DFT results

crystal & symmetry & experiment & method & remark & compression modulus [GPa] \\
\hline
WMo₇Ir₅Pt₃ & Pm & - & MACE-MPA-0 (machine-learned potential) & - & 323 \\
Ir2RhAl3 & P4/mmm & - & DFT (PBE) & - & 219 \\
gallium(III) nitride (GaN) & - & bulk modulus = 210 GPa (hexagonal, Voigt average of measured single-crystal stiffnesses) & SevenNet-0+D3(BJ) (machine-learned potential) & - & 187 \\
W₂ZrC₃ & P3̄m1 & - & PET-MAD-S 1.6 (machine-learned potential) & - & 287 \\
AgZn & R3̄m & - & DFT (PBEsol) & - & 111 \\
CdMgSSe & P3m1 & - & DFT (PBEsol) & - & 54 \\
Cd2Hg2S3Se & P3m1 & - & Stillinger-Weber (force field) & - & 60 \\
Ga₂NAs & P4̄m2 & - & PET-OMat-S (machine-learned potential) & - & 89 \\
Cs₂CdPbH₆ & Fm3̄m & - & DFT (PBEsol) & - & 32 \\
ZnSiN2 & R-3m & - & DFT (PBE) & - & 230 \\
NaCuTaNbO₆ & R3 & - & SevenNet-l3i5 (machine-learned potential) & - & 153 \\
RbBiTe2 & P63/mmc & - & PET-OMat-S (machine-learned potential) & - & 24 \\
fluorite titania & - & TiO2 (phase not stated): bulk modulus = 208 GPa & PET-OMat-S (machine-learned potential) & - & 244 \\
Mn₃PtN & P4̄m2 & - & PET-OMat-S (machine-learned potential) & doubtful & 162 \\
BaSrInTaO₆ & F4̄3m & - & SevenNet-l3i5 (machine-learned potential) & - & 144 \\
AlN & Fm-3m & bulk modulus = 221 GPa (rock-salt, high-pressure phase, zero-pressure value, energy-dispersive XRD) & rSCAN & - & 280 \\